tetragonal Cs2SrPa2O7 [I4/mmm, No. 139] by r2SCAN shifted to the HSE06 gap + spin-orbit coupling => n(0) 1.87, ion-clamped dielectric constant 3.50, optical constant n at 589 nm 1.90, Δn(λ → ∞) 0.056, 589 nm birefringence 0.058, reciprocal dispersive power 41